Simulation summary

fluorinated β-Ga$_2$O$_3$ (010) surface with an F coverage of 11.6 nm⁻², ligand transfer F* + BBr3 → Br* + BFBr2, which hands Br to a top Ga atom (originally bonded to 3 F and 2 O), 1.37 nm² cell by r2SCAN+rVV10 (remark: the ligand ends on another atom; the surface is metastable, as it has a lower form) => Br-Ga distance in the product between the atoms that were meant to bond 3.62 Å